Formula & Space group & Method & Volumetric mass density [g/cm^3] & Energy above the lowest-energy combination of other phases [meV atom⁻¹] & Cohesion energy [eV/atom] & Density of states at the Fermi level [per eV per atom] \\
\hline
FeRuRhGe & F$\bar{4}$3m & DFT (r2SCAN) & 10.31 & 2 & 5.39 & 0.49 \\